Simulation summary

At the harmonic transition-state theory on optB88-vdW//rev-vdW-DF2 level, the reaction Al(CH3)3* + MoO2I2* → Al(CH3)3I* + MoO2I* on Mo(111) (remark: the same calculation in rev-vdW-DF2 missed its lab check on barriers; a pose with a barely broken bond is lower; the barrier may be far too high, as the path may not begin at the reactant's lowest pose; only an estimate, as no saddle converged; further bonds break past the saddle) shows a log10 kb (s⁻¹ per site, unit coverages) at 300 °C of -0.1.
According to harmonic transition-state theory on rev-vdW-DF2, the reaction H2* → 2 H* on Ru(10-15) precovered with 1.2 cymene per nm² (1.69 nm² cell, cymene: p-cymene) (remark: this method missed its lab check on clean surfaces' barriers) has a log10 kb (s⁻¹ per site, unit coverages) at 300 °C of 4.0 and a log₁₀ of the reaction probability per gas-surface collision at 300 °C, without blocking by the layer of 0.0.